Calculated properties

Within HSE12, the CsGeTaS5 (100) surface [#2] (slab thickness = 13.2 Å) is found to have an electron affinity of 3.6 eV.
Within r2SCAN meta-GGA, the (100) surface of CrAsTe [Pca21] (9.4 Å film) is found to have an electron affinity of 4.9 eV.
the Ba3Lu2O6 (101) surface [#139] (slab thickness = 8.4 Å) was studied in HISS+SOC, where its electron affinity equals 1.0 eV.
the RbCuO2 (100) surface [#15] (slab thickness = 15.9 Å) was studied in N12, where its electron affinity equals 4.3 eV.
Within vdW-DF-cx, the SrHN (010) surface [#62] (slab thickness = 7.8 Å) is found to have an electron affinity of 2.1 eV.
Within HSE12, the BaAg2GeS4 (001) surface [#23] (slab thickness = 15.9 Å) is found to have an electron affinity of 3.3 eV.
the Ba3In2Ge4 (110) surface [#12] (slab thickness = 8.4 Å) was studied in r2SCAN meta-GGA, where its electron affinity equals 2.6 eV.
Within HSE06 hybrid DFT, the (100) surface of K2HOBr [P21/m] (19.0 Å film) is found to have an electron affinity of 0.8 eV.
the Ag2CdGeSe2Te2 (110) surface [#42] (slab thickness = 15.3 Å) was studied in HSE06 hybrid DFT, where its electron affinity equals 4.0 eV.
the BaSnS3 (001) surface [#62] (slab thickness = 7.3 Å) was studied in HSE06 hybrid DFT, where its electron affinity equals 3.2 eV.
Within DFT (PBEsol), the Cu2MnSiS4 (100) surface [#121] (slab thickness = 10.6 Å) is found to have an electron affinity of 5.9 eV.
the InGaSb2 (110) surface [#26] (slab thickness = 15.4 Å) was studied in HSE06 hybrid DFT, where its electron affinity equals 3.8 eV.
Within DFT-LDA, a two-dimensional structure of YPSe4 [#2] (1 monolayer) is found to have an electron affinity of 4.8 eV.
the BaTiV2O8 (10-10) surface [#164] (slab thickness = 14.3 Å) was studied in r2SCAN+D3(BJ), where its electron affinity equals 5.5 eV.
Within r2SCAN meta-GGA, the (001) surface of RaAg2SiSe4 [I222] (12.5 Å film) is found to have an electron affinity of 3.5 eV.
the K2PdS2 (100) surface [#55] (slab thickness = 10.2 Å) was studied in HISS, where its electron affinity equals 3.0 eV.
V_S^{0} (site 2 of 3) in a sheet of Bi5SbS3Te6 (periodic cell with 30 atoms) was studied in r2SCAN meta-GGA (remark: doubtful: the cells may differ in a second way, such as a distortion that only some of them made, so their differences needn't come from the stated change), where its electron affinity equals 4.2 eV.
Within HSE06 hybrid DFT, the NaSr3Sb2H (100) surface [#71] (slab thickness = 4.7 Å) is found to have an electron affinity of 1.5 eV.
the Zn2SiF8 (010) surface [#12] (slab thickness = 9.7 Å) was studied in DFT (PBEsol), where its electron affinity equals 4.8 eV.
the In2AlNP2 (010) surface [#44] (slab thickness = 9.8 Å) was studied in mTASK, where its electron affinity equals 3.3 eV.
Within HSE06 hybrid DFT, the Hg2SeTe (100) surface [#31] (slab thickness = 6.7 Å) is found to have an electron affinity of 4.2 eV.
the Pb2SnSSe2 (010) surface [#44] (slab thickness = 12.0 Å) was studied in vdW-DF, where its electron affinity equals 3.1 eV.
Within r2SCAN meta-GGA, the ilmenite ZnSnO3 (10-11) surface (slab thickness = 13.1 Å) is found to have an electron affinity of 5.2 eV.
Within HSE06 hybrid DFT, the K3InBr4 (100) surface [#139] (slab thickness = 16.3 Å) is found to have an electron affinity of 1.7 eV.